Computed values

formula & space group & case & method & net moment [μB/atom] \\
\hline
CdMnTe2 & Cm & +1.5% strain applied along the [010] axis & DFT-PBEsol & 0.00 \\
HfVCSi & R3m & - & DFT-PBEsol & 0.09 \\